Computed values

Formula & Symmetry & System & Functional & Computed E$_g$ [eV] \\
\hline
W$_4$S$_5$Se$_3$ & Pm & ordered, space group Pm, 45% unlike pairs & GW (G₀W₀@PBE) & 1.20 \\
Li$_5$BiO & F$\bar{4}$3m & - & PBE0 & 1.25 \\